Computed values

Task: estimate the r2SCAN+rVV10 result for an F atom (bonded to Ga of the surface) of reacted ClF3 (split into Cl (on As), F (on As) and 2 × F (on Ga)) on pristine GaAs (110) facet (adsorbed at an areal density of 0.74/nm²) (remark: other products may be lower).
Answer: F–Ga(surf) bond length 1.79 angstrom and height above the topmost non-hydrogen atom of the adsorbate-free surface 0.8 angstrom